NbTaMo4 [Cmmm] by PET-MAD-S 1.6 (machine-learned potential) → B0 174 GPa
tetragonal NaAgPo [P4/nmm] by PET-MAD-S 1.6 (machine-learned potential) → B0 27 GPa
orthorhombic TaMoRhPt intermetallic [Pmmm] by PBEsol → B0 287 GPa
trigonal Mg2Al2S3Te2 [P-3m1] by MACE-MPA-0+D3(BJ) (machine-learned potential) → B0 40 GPa
InAl3P2Sb2 [P3m1] by PET-OMat-S (machine-learned potential) → B0 56 GPa
HfPdGeSi [Pmn21] by r2SCAN → B0 131 GPa
orthorhombic AgRuGa intermetallic [Pmmm] by PBEsol → B0 131 GPa
RbMg4Sb3 [R-3m] by PET-MAD-S 1.6+D3(BJ) (machine-learned potential) → B0 30 GPa
half-Heusler TaCoSn by r2SCAN → B0 181 GPa
monoclinic CuSbTe [C2/c] by PBEsol → B0 42 GPa
Ga2Al3P3As2 [Imm2] by PBEsol → B0 80 GPa
rhombohedral CaInSeS [R3m] by HSE06 → B0 52 GPa